r2SCAN+rVV10 run on LaTe2Tl (R-3m, No. 166) finished: net magnetization = 0.0 μB/atom